{"formula": "α-cristobalite SiO2(101) surface with 4.9 single silanol groups/nm²", "case": "reaction O-AlEt2* + H2O2 → O-AlEt(OOH)* + C2H6 (co-reactant's ligand exchange; following O-H* + AlEt3 → O-AlEt2* + C2H6; the grafted Al is bonded to one O and one OH of the surface), 1.63 nm² cell", "xc": "RPBE//r2SCAN+rVV10", "remark": "r2SCAN+rVV10 missed its lab check on barriers", "energy barrier relative to the adsorbed reactants [eV]": 0.82, "barrier height measured from the separated reactants [eV]": 0.33, "reverse barrier from the adsorbed products [eV]": 1.39}
{"formula": "Ge(001)-(2×1) with all other surface sites capped by Cl", "case": "reaction Si3H8(g) → SiH(SiH3)2* + H* (dissociative adsorption) at the two atoms of one dimer (bare Ge and bare Ge), 2.56 nm² cell", "xc": "rev-vdW-DF2//r2SCAN+rVV10", "remark": "r2SCAN+rVV10 missed its lab check on barriers", "activation barrier relative to the adsorbed state [eV]": 0.64, "ETS − E(separated reactants) [eV]": -0.18, "reverse activation energy [eV]": 1.27, "ΔE‡_overall, largest rise from any state to a subsequent one [eV]": 0.64}
{"formula": "clean (1-102) face of α-phase Al2O3", "case": "etch step *OH + *OH → *O + H2O(g) (H2O forming from OH and a neighbouring OH; once the site has reacted with 2 HF), 1.22 nm² cell", "xc": "r2SCAN+rVV10", "remark": "not checked against measurements; the initial surface may have a lower form", "forward barrier height ΔE‡ [eV]": 1.66}
{"formula": "β-Si3N4(0001) with 6.0 NH2 and 6.0 NH per nm²", "case": "reaction N-AlMeCl* + N2H4 → N-AlCl(NHNH2)* + CH4 (co-reactant's ligand exchange; following N-H* + AlMe2Cl → N-AlMeCl* + CH4; the grafted Al is bonded to one N and two NH2 of the surface), 1.50 nm² cell", "xc": "rev-vdW-DF2//r2SCAN+rVV10", "remark": "r2SCAN+rVV10 missed its lab check on barriers", "energy barrier relative to the adsorbed reactants [eV]": 1.37, "barrier height measured from the separated reactants [eV]": 0.83, "reverse barrier from the adsorbed products [eV]": 1.67}
{"formula": "Si(111):Br (1 Br per top Si)", "case": "etch step (*Si)3SiBr + MeOH(g) → (*Si)3Si(OCH3) + HBr(g) (MeOH replacing Br), 1.15 nm² cell", "xc": "HSE06-D3(BJ)//r2SCAN+rVV10 with a ωB97M-V cluster correction", "remark": "r2SCAN+rVV10 missed its lab check on barriers", "activation barrier relative to the adsorbed reactants [eV]": 2.55, "energy of the transition state with respect to the infinitely separated reactants [eV]": 2.33, "reverse barrier from the adsorbed products [eV]": 2.40, "overall energy barrier (largest increase from any state to a subsequent one, including desorption) [eV]": 2.55}
{"formula": "4H-SiC(0001) surface with each topmost Si atom terminated by one H atom", "case": "etch step (*C)2Si(OH)2 + H2O(g) → (*C)Si(OH)3 + *CH (H2O breaking the Si-C back bond; once the site has reacted with 1 H2O), 0.98 nm² cell", "xc": "r2SCAN+rVV10", "remark": "this method missed its lab check on barriers; on the hexagonally stacked one of this polytype's two terraces", "activation barrier relative to the adsorbed reactants [eV]": 2.21, "energy of the transition state with respect to the infinitely separated reactants [eV]": 1.79, "reverse activation energy [eV]": 2.37}
{"formula": "bare rutile SnO2(110)", "case": "etch step CCl4(g) → CCl3 (near the surface, with no covalent bond to it) + Cl (on 1 Sn), where the CCl3 is held as a cation (CCl4 breaking its C-Cl bond), 1.29 nm² cell", "xc": "r2SCAN+rVV10", "remark": "not checked against measurements; sensitive to the slab's thickness", "activation barrier relative to the adsorbed reactants [eV]": 0.38, "energy of the transition state with respect to the infinitely separated reactants [eV]": -0.58, "effective activation energy Ea,eff (greatest rise from any state to any later state) [eV]": 0.38}
{"formula": "clean m-HfO2(-111)", "case": "reaction AlMe2* → AlMe* + Me* (further dissociation; following AlMe3 → AlMe2* + Me*; the grafted Al is bonded to two O of the surface), 1.31 nm² cell", "xc": "r2SCAN+rVV10", "remark": "not checked against measurements", "barrier height ΔE‡ [eV]": 0.84, "reverse activation energy [eV]": 0.01}
{"formula": "(100) surface of Si0.5Ge0.5 in the 2×1 reconstruction with one H at each end of every dimer", "case": "etch step (*GeH)(*Si)2SiH + Cl2(g) → (*Si)2SiHCl + *GeHCl (Cl2 breaking the Si-Ge dimer bond), at the Si that starts bonded to H at 1.49, Si at 2.35, Si at 2.36 and Ge at 2.46 Å, whose 2.46 Å bond breaks, 1.22 nm² cell", "xc": "r2SCAN+rVV10", "remark": "this method missed its lab check on barriers; a lower path may exist; for an etchant aimed at that atom, though a free one may go elsewhere; one random arrangement of the alloy", "activation barrier relative to the adsorbed reactants [eV]": 0.34, "energy of the transition state with respect to the infinitely separated reactants [eV]": 0.07, "effective activation energy Ea,eff (greatest rise from any state to any later state) [eV]": 0.34}
{"formula": "bare Al(111)", "case": "reaction NH2* → NH* + H* (ligand's decomposition on a metal; following NH3 → NH2* + H), 1.10 nm² cell", "xc": "rev-vdW-DF2//r2SCAN+rVV10", "remark": "not checked against measurements", "E_act [eV]": 1.19, "reverse activation energy [eV]": 1.49}
{"formula": "Ge(001)-(2×1) with all other surface sites capped by H", "case": "reaction GeCl4(g) → GeCl3* + Cl* (dissociative adsorption; GeCl3 goes to the Sn atom and Cl to the Ge atom) at neighbouring atoms of two dimers in one row (bare Ge and bare Sn), 2.56 nm² cell", "xc": "rev-vdW-DF2//r2SCAN+rVV10", "remark": "r2SCAN+rVV10 missed its lab check on barriers; a lower path may exist", "activation barrier relative to the adsorbed state [eV]": 0.28, "ETS − E(separated reactants) [eV]": -0.14, "reverse activation energy [eV]": 1.93, "ΔE‡_overall, largest rise from any state to a subsequent one [eV]": 0.28}
{"formula": "a-Si2N2O (1.7 NH2 nm⁻², 3.4 OH nm⁻², 3.4 NH nm⁻²)", "case": "etch step (*N)(*O)2SiF + HCl(g) → (*N)(*O)SiClF + *OH (HCl breaking the Si-O back bond), at the Si that starts bonded to F at 1.59, O at 1.62, O at 1.62 and N at 1.70 Å, whose 1.62 Å bond breaks, 1.18 nm² cell", "xc": "r2SCAN+rVV10", "remark": "this method missed its lab check on barriers; a proton is already shared or passed in the adsorbed state; its edge-sharing tetrahedra may be unusually reactive; one patch of a glass that a learned potential made; one site of one small amorphous model; the surface is metastable, as it has a lower form", "activation barrier relative to the adsorbed reactants [eV]": 1.30}
{"formula": "hydroxylated wurtzite ZnO(0001) bearing 5.6 bridging OH groups per nm²", "case": "reaction O-H* + O-ZnMe* → (O)2Zn* + CH4 (later ligand exchange; following O-H* + ZnMe2 → O-ZnMe* + CH4; the grafted Zn is bonded to one O and one OH of the surface), 1.08 nm² cell", "xc": "RPBE//r2SCAN+rVV10", "remark": "r2SCAN+rVV10 missed its lab check on barriers; may be largely strain; the polar slab has an unscreened field", "barrier height ΔE‡ [eV]": 1.66, "reverse barrier from the adsorbed products [eV]": 0.79}